Calculated properties

tetragonal Ta2Co (space group I4/mcm), lead atom occupying a tantalum lattice site (PbTa), 25% Pb doping; LDA; electronic DOS in a window of about ±0.4 eV centered on the Fermi energy: 0.873 states/eV per atom
Ta4AlS8 (space group F-43m), V substituting for Ta, 25% V; PBEsol; cell length a: 9.797 Å; avg. dopant–NN distance (9 neighbors): 2.574 Å; change in cell volume per atom: -2.575 %